{"formula": "rock-salt ZrN", "sg": "Fm-3m, No. 225", "case": "geometry optimized at the r²SCAN level", "xc": "r²SCAN with spin–orbit coupling + Boltzmann transport with a constant mean free path", "remark": "the same calculation in r2SCAN missed its lab check", "295 K ordinary Hall coeff. (low field, − for electrons, + for holes) [×10⁻¹⁰ m³/C]": -1.22}
{"formula": "Cu2O(100) slab with 5.6 bridge-bonded OH per nm² (native Cu oxide model)", "case": "reaction HfCl4 → HfCl3* + Cl* at a full inhibitor layer of butanethiol (bound by BuSH + OH* → C4H9S* + H2O; 5.6 per nm²), less one molecule per cell,, 1.43 nm² of surface per supercell", "xc": "optB88-vdW//r²SCAN+rVV10", "remark": "not checked against measurements; from a constrained structure, not a true saddle; the top may be a constrained point on the way into the layer", "ΔE‡ relative to the separated reactants [eV]": 0.46, "shift of the transition-state energy by the inhibitor, inhibited less uninhibited surface, each at its best site [eV]": 1.44}
{"formula": "Bi at the fcc Al Σ7 (321)[-111] symmetric tilt GB", "case": "1.19 nm² per solute atom", "xc": "RPBE", "remark": "only its sign in r2SCAN was checked against measurements", "Rice-Wang strengthening energy per solute atom (positive = strengthening, negative = embrittling), solute left at its as-cleaved site [eV]": -0.67}
{"formula": "polar dissociation of an isolated OsO2Cl2 molecule to OsO2Cl⁺ and Cl⁻ by electron impact", "xc": "CCSD(T)//ωB97X-D3(BJ)", "remark": "not checked against measurements; some of this molecule's thresholds have a large triples correction", "thermodynamic threshold energy at 0 K [eV]": 8.72}
{"formula": "amorphous In-Ga-Zn oxide (In:Ga:Zn = 3:2:1)", "case": "O atom (bonded to 1 In, 2 Ga and 1 Zn; to 2 Ga and 1 Zn without the defect; 2.78 Å from the defect) at interstitial H (charge -1; as a hydroxyl; nearest metals Ga at 2.4 Å, Zn at 2.6 Å, In at 2.7 Å, Ga at 2.8 Å and In at 2.9 Å)", "xc": "DFT (r2SCAN)", "remark": "such values missed their lab check; a learned potential made the glass; it may ionize in a larger cell; metals trap two of the electrons, and in HSE06 such forms are almost never as stable as charge +1; the sign means little, as η is near 1", "¹⁷O C_Q [MHz]": 2.87, "quadrupole asymmetry parameter η": 0.95}
{"formula": "pristine TiN(100)", "case": "reaction Hthd → C11H19O2* + H* (by C-H scission, with the H going to the surface's N; Hthd = 2,2,6,6-tetramethyl-3,5-heptanedione (enol)), 1.78 nm² of surface per supercell", "xc": "rev-vdW-DF2//r²SCAN+rVV10", "remark": "not checked against measurements", "E(adsorbed products) − E(separated reactants) [eV]": 0.09}
{"formula": "nitrogen-on-oxygen substitutional defect in amorphous indium-gallium-zinc oxide (In:Ga:Zn molar ratio of 1:2:1)", "case": "where the host O had bonds of 1.99, 2.16, 2.18 and 2.23 Å to Zn, In, Ga and In, respectively", "xc": "HSE06 (relaxed in HSE06)", "remark": "a learned potential made the glass; not checked against measurements, and a related check on crystals missed; one site in one model", "energy of the oxygen vacancy filling reaction with half a molecule of N2 (defect charge 0 unfilled and -1 filled, Fermi level at the conduction band minimum, negative if favoured) [eV]": 0.34, "energy of the oxygen vacancy filling reaction with half a molecule of N2 (defect charge +2 unfilled and -1 filled, Fermi level at the conduction band minimum, negative if favoured) [eV]": -0.51}
{"formula": "Al2MgO4 spinel", "sg": "Fd-3m, No. 227", "case": "copper at the aluminum position (Cu_Al), μi = μi(pure element) for every species", "xc": "rev-vdW-DF2 with HSE06 band edges", "remark": "not checked against measurements", "ΔHf (EF = E_VBM + Eg/2) [eV]": 6.91, "defect charge state q (EF at midgap) [e]": -1}
{"formula": "substrate-free 1L-InSe with one adsorbed Pt atom", "xc": "dielectric-dependent range-separated hybrid r²SCAN", "lowest-energy charge state for a mid-gap Fermi level [e]": 0.00, "q_max (stable charge states) [e]": 1, "lower limit of the stable charge-state range [e]": -1}
{"formula": "the reaction NH2N* → NHN* + H* on Cu(111)", "xc": "harmonic transition-state theory on optB88-vdW//rev-vdW-DF2", "remark": "the same calculation in rev-vdW-DF2 missed its lab check on barriers", "log10(k1/s⁻¹), forward step, T = 200 °C": 0.5, "log10(k1/s⁻¹), forward step, T = 300 °C": 2.6, "log10(k1/s⁻¹), forward step, T = 400 °C": 4.1, "log10 of the reverse rate coefficient in s⁻¹ per surface site at 300 °C, for unit coverages of the reacting species": 5.5}
{"formula": "amorphous InGaZnO4 of low density (4.75 g/cm³)", "case": "O atom (bonded to 1 In, 1 Ga and 2 Zn; 3.44 Å from the defect) at an O vacancy holding one H (charge +1; as H on metal; the missing O was bonded to 2 In and 1 Ga; nearest metals Ga at 1.9 Å, In at 2.4 Å, In at 2.9 Å, Zn at 3.3 Å and Zn at 4.0 Å)", "xc": "LAK on r²SCAN geometries", "remark": "such values missed their lab check; a learned potential made the glass", "¹⁷O C_Q [MHz]": -1.66}
{"formula": "Si(111), with one Cl on each top Si atom", "case": "etch step (*Si)3SiCl + Cl(g) → (*Si)2SiCl2 + *Si• (Cl• breaking the Si-Si back bond), 1.15 nm² cell", "xc": "r²SCAN+rVV10", "remark": "not checked against measurements; without the halogen atom's spin-orbit coupling", "E_ads of the reactant prior to reaction (more negative = stronger binding) [eV]": -0.27, "reaction energy with the separated reactants as the zero of energy [eV]": -0.42}
{"formula": "non-crystalline In–Ga–Zn oxide with [In]:[Ga]:[Zn] = 1:1:2", "case": "H atom (neighbours In at 2.19 Å (which has 5 O); nearest O at 2.55 and 2.68 Å; H at 0.787 Å) at an O vacancy holding two H (charge +1; as H2; the missing O was bonded to 2 In and 2 Zn; nearest metals In at 2.1 Å, Zn at 2.3 Å, In at 2.6 Å, Zn at 3.0 Å and Ga at 3.4 Å)", "xc": "DFT (r2SCAN)", "remark": "a learned potential made the glass; it may ionize in a larger cell; this form is never the stable one in HSE06", "s-projected atomic spin population (PAW sphere) [electrons]": -0.004}
{"formula": "gas-phase dissociation SnMe3(CH2Ph) → SnMe3 + CH2Ph", "xc": "ωB97M-V//ωB97X-D3(BJ)", "remark": "not checked against measurements", "bond strength (BDE, 0 K) [eV]": 2.54}
{"formula": "beta-Si3N4", "sg": "P63/m", "case": "Mg on Si's site, net spin 1 μB at charge -1 and 0 μB at charge -2", "xc": "DD-r²SCAN", "charge-state transition level (−1/−2) referenced to the VBM [eV]": 2.00, "charge-state transition level (−1/−2) under the CBM [eV]": 4.95}
{"formula": "non-crystalline In–Ga–Zn oxide with [In]:[Ga]:[Zn] = 5:1:3", "case": "O atom (bonded to 3 In and 1 Zn; 2.70 Å from the defect) at an O vacancy holding one H (charge +1; as H on metal; the missing O was bonded to 2 In and 2 Zn; nearest metals Zn at 1.7 Å, In at 2.5 Å, In at 2.7 Å, Zn at 2.8 Å and Ga at 3.1 Å)", "xc": "LAK on r²SCAN geometries", "remark": "such values missed their lab check; a learned potential made the glass; includes a lasting rearrangement of the glass", "¹⁷O C_Q [MHz]": 1.75}
{"formula": "gas-phase reaction Al(CH3CH(CH3)O)(CH3)2 + Si(CH3)(OSiH3)3 → Al(CH3)3 + Si(OSiH3)3(OCH(CH3)2)", "case": "second reactant: a molecular model of a methyl; surface modeled: a low-k organosilicate", "xc": "ωB97X-D3(BJ)", "r(Al–C) for the bond formed in the first product [Å]": 1.96, "first-product Mayer bond order for the newly created Al–C bond": 1.06, "Hirshfeld charge q(Al) in the first product [e]": 0.59, "Si-O distance (new bond, second product) [Å]": 1.62, "Mayer's bond order for the new silicon-oxygen bond in the second-listed product": 1.22, "Hirshfeld charge q(Si) at the reaction site of product 2 [e]": 0.60}
{"formula": "initially bare C-type (bixbyite) In2O3(111) after HBr adsorption to a surface coverage of 10.1 per square nanometer", "case": "periodic surface cell, 1.78 nm² in area", "xc": "r²SCAN+rVV10", "remark": "a rebuilt layer, which a real surface needn't reach", "mean net atomic charge (Bader) of added Br with 1 In neighbors [e]": -0.54, "average Br-In distance for added Br with 1 bonded In neighbors [Å]": 2.552}
{"formula": "a-Si2N2O (NH2: 1.7 nm⁻², OH: 3.4 nm⁻², NH: 3.4 nm⁻²)", "case": "SiH4 adsorbed, 1.18 nm² of surface per supercell", "xc": "transition-state theory on rev-vdW-DF2//r²SCAN+rVV10", "remark": "not checked against measurements; one patch of a glass that a learned potential made; the slab has a lower form", "kB T² d ln k_des/dT for molecular desorption at 250 °C [eV]": 0.13, "lg(k_des/s⁻¹), molecular desorption, T = 150 °C": 12.7, "lg(k_des/s⁻¹), molecular desorption, T = 250 °C": 13.0}
{"formula": "interstitial H near the interface of Si4O5N2 on Si(001)", "case": "1.9 Å into the amorphous Si4O5N2 from interface 2, bonded to 1 N at charge +1, bonded to 1 Si at charge -1", "xc": "hybrid DFT (HSE06)", "remark": "one site in one model; its depth differs with its charge", "net magnetic moment (spin only) in charge state -1 [Bohr magnetons]": 0.00, "distance from the H atom to its nearest bonded neighbor, Si, in the -1 charge state [Å]": 1.62, "q_IAO(H), charge state -1 [e]": -0.25}
{"formula": "Ru", "sg": "Fm-3m", "case": "cleavage on the (100) plane, cut between atomic planes 1.89 Å apart", "xc": "RPBE on rescaled r²SCAN geometries", "remark": "not checked against measurements; may be of another magnetic state", "relaxed cleavage energy (sum over both faces, 1×1 cell) [J/m²]": 5.52, "ideal work of separation W_sep to create two unrelaxed surfaces [J/m²]": 5.78, "peak cohesive stress in unrelaxed cleavage, approximated by the stress at r2SCAN's peak-stress opening [GPa]": 38.2}
{"formula": "B-for-Te substitution in a freestanding 2H-phase MoTe2 monolayer", "xc": "r²SCAN+rVV10", "remark": "not checked against measurements", "formation energy when neutral (from α-B and solid Te) [eV]": 2.48}
{"formula": "a-SiO2 surface at a coverage of 4.1 OH/nm²", "case": "band of the antisymmetric Si-O stretch of O bonded to two Si (the lower in wavenumber of 2 such; one mode per cell) at the reacting site after the step O-H* + O-SiH3* → (O)2SiH2* + H2 (earlier: SiH3(NiPr2) binds at O-H and loses NiPr2 as HNiPr2), computational cell 1.5 nm² in area", "xc": "DFT-PBEsol", "remark": "not checked against measurements; one small patch, and a learned potential made the glass; the product may have lower forms", "out-of-plane IR intensity per cell [km/mol]": 38}
{"formula": "Al(CH3)Cl on the γ-TiAl(110) surface terminated by Al", "xc": "optB88-vdW//rev-vdW-DF2", "remark": "the same calculation in rev-vdW-DF2 missed its lab check", "formation energy relative to Al(s), CH4(g), HCl(g) and H2(g) [eV]": -1.90}